Crystal & Space group & Case & Theory & Remark & Calculated bandgap energy [eV] & expt. \\
\hline
CaPtGe & Imm2, no. 44 & - & r²SCAN+SOC & - & 0.00 & - \\
BaMg$_2$Au & R3m, no. 160 & - & DFT (PBEsol) & - & 0.00 & - \\
Ca$_3$BSbO$_3$ & P6$_3$/mmc, no. 194 & - & r²SCAN0+SOC & - & 3.61 & - \\
PdAl2 & Fm-3m & - & optB88-vdW & - & 0.00 & - \\
W3Ir5 & Amm2 & on the lattice of V3Ir5 & MS2 & - & 0.00 & - \\
ordered Si$_{0.5}$Ge$_{0.5}$ & R$\bar{3}$m, no. 166 & +1.5% (0001) biaxial strain & DFT (r2SCAN) & - & 0.56 & Si0.5Ge0.5 (alloy, amorphous): optical gap = 1.43 eV (film, hydrogenated a-Si,Ge:H, about 50 at.% Ge, magnetron sputtered, Tauc plot) \\
rhombohedral As$_2$Te$_3$ & - & ε = -4.5% along [0001], all other strain components zero & HSE06+D3(BJ) & - & 0.00 & unstrained As2Te3 (amorphous): optical gap = 0.82 eV (298 K, Tauc gap) \\
ordered MgVI$_{0.5}$Br$_{3.5}$ & Cm, no. 8 & - & GW (G0W0@r²SCAN) & not the ground state & 3.93 & - \\
ScGa3O6 & P-6m2 & - & HSE12 & - & 4.31 & - \\
SnHgS$_2$ & P3m1, no. 156 & +0.5% strain applied along the [11$\bar{2}$0] axis & B3LYP & - & 1.16 & - \\
Sn2Pb3Si3 & Cmm2 & +1% biaxial strain in the (001) plane, other dimensions held & TM & - & 0.00 & - \\
ordered Sc$_{0.5}$Ga$_{0.5}$N & Pmn2$_1$, no. 31 & in the unit cell of ScInN$_2$ & r²SCAN+SOC & - & 2.30 & - \\
CoAsO4 & C2/m & at 4 GPa & r²SCAN+D3(BJ) & - & 1.93 & - \\
ordered TiS$_{1.5}$Se$_{0.5}$ & Pm, no. 6 & - & rev-vdW-DF2 & - & 0.00 & - \\
1T-HfSe$_2$ & P$\bar{3}$m1, no. 164 & - & PBE0 & - & 1.81 & band gap = 1.13 eV (n-type) \\
Ta$_2$AlB & P6$_3$/mmc, no. 194 & - & DFT (r2SCAN) & - & 0.00 & - \\